{"compound": "intermediate in the aqueous cleavage of the Hf-N bond of HfF3-NH2 (a cluster model of the oxidised surface of a nitride of Hf) by F⁻", "system": "3 further explicit waters, etchant at 1 mol/L, a path on which the metal first binds the new group; at this point: with the bond whole and a new group other than water on the metal", "method": "ωB97M-V/SMD//B3LYP-D4", "Hf-N WBO (bond to leaving group)": 0.32, "IAO partial charge of the central Hf [e]": 1.83, "IAO charge q(N) of the leaving atom [e]": -0.81, "WBI of the newly formed Hf–O bond": 0.74}